Calculated properties

formula  system  functional  remark  intrinsic coercive field from the path's steepest slope (forward) [MV/cm]  intrinsic coercive field from the path's steepest slope (backward) [MV/cm]
ZrO2:Ti (Pca2₁, Ti on 6.25% of cation sites)  film orientation (001), biaxial strain +2%, one Zr30Ti2O64 SQS, switching path: uniform, via Pbcm, oxygen through the cation planes  r²SCAN  the same calculation in r2SCAN+rVV10 missed its lab check; real films switch at far lower fields  14.7  14.7
calcium-doped ZrO2 in the polar Pca2_1 phase, Ca on 3.12% of cation sites with compensating V_O on 1.56% of O sites  film orientation (001), biaxial strain 0%, one Zr31CaO63 SQS, switching path: uniform, via Pbcm, oxygen through the cation planes  LDA  the same calculation in r2SCAN+rVV10 missed its lab check; real films switch at far lower fields  15.6  15.6
Pca21-phase ZrO2 doped with 12.5% Al and 6.25% Ti (cation-site basis) and containing 3.12% compensating O vacancies (O-site basis)  stress-free, one SQS (Zr26Al4Ti2O62), homogeneous switching, polar layers become spacers and spacers become polar  LDA  the same calculation in r2SCAN+rVV10 missed its lab check; real films switch at far lower fields  6.4  5.7
Hf0.5Zr0.5O2:Ce (Pca2₁, Ce on 25% of cation sites)  unstressed, one Hf12Zr12Ce8O64 SQS, uniform polarization inversion, polar → tetragonal → reversed polar  LDA  the same calculation in r2SCAN+rVV10 missed its lab check; real films switch at far lower fields  5.6  6.4
gadolinium-doped ZrO2 in the polar Pca2_1 phase, Gd on 6.25% of cation sites with compensating V_O on 1.56% of O sites  film orientation (001), biaxial strain -3%, one Zr30Gd2O63 SQS, switching path: uniform, via Pbcm, oxygen through the cation planes  r2SCAN+rVV10  this method missed its lab check; real films switch at far lower fields  17.7  14.6
ZrO2 in the polar orthorhombic Pca2_1 phase  (111) orientation, -3% biaxial strain, uniform P reversal, polar ↔ spacer layer exchange  PBEsol  the same calculation in r2SCAN+rVV10 missed its lab check; real films switch at far lower fields  9.5  9.5
polar orthorhombic (Pca21) Hf0.5Zr0.5O2 with Ca on 3.12% of the cation sites and compensating vacancies on 1.56% of the O sites  (111) film at +3% biaxial strain, one quasi-random Zr16Hf15CaO63 cell, uniform polarization reversal with oxygen crossing the cation planes, through Pbcm  LDA  the same calculation in r2SCAN+rVV10 missed its lab check; real films switch at far lower fields  18.9  18.2
calcium-doped HfO2 in the polar Pca2_1 phase, Ca on 3.12% of cation sites with compensating V_O on 1.56% of O sites  (111) film, -2% biaxial strain, Hf31CaO63 SQS cell, homogeneous polarization switching with polar and spacer layers interchanged  r2SCAN+rVV10  this method missed its lab check; real films switch at far lower fields  13.2  9.7
ZrO2:(In,Ta) in the polar Pca2₁ phase, on 3.12% and 3.12% of cation sites respectively  stress-free, one SQS (Zr30InTaO64), homogeneous switching, polar layers become spacers and spacers become polar  r2SCAN+rVV10  this method missed its lab check; another path to the same state is lower; real films switch at far lower fields  14.7  14.5
strontium-doped ZrO2 in the polar Pca2_1 phase, Sr on 3.12% of cation sites with compensating V_O on 1.56% of O sites  (001) film, +2% biaxial strain, Zr31SrO63 SQS cell, homogeneous polarization switching with polar and spacer layers interchanged  PBEsol  the same calculation in r2SCAN+rVV10 missed its lab check; real films switch at far lower fields  24.4  17.5
Pca21-phase Hf0.5Zr0.5O2 doped with 3.12% Al and 3.12% Y (cation-site basis) and containing 1.56% compensating O vacancies (O-site basis)  0 GPa, one Hf15Zr15AlYO63 quasirandom supercell, spatially uniform +P to −P switching, cross-plane oxygen motion through Pbcm  LDA  the same calculation in r2SCAN+rVV10 missed its lab check; real films switch at far lower fields  15.0  14.6
ZrO2:(In,Ta) in the polar Pca2₁ phase, on 12.5% and 12.5% of cation sites respectively  unstressed, one Zr24In4Ta4O64 SQS, uniform polarization inversion, polar → tetragonal → reversed polar  r2SCAN+rVV10  this method missed its lab check; real films switch at far lower fields  8.0  14.0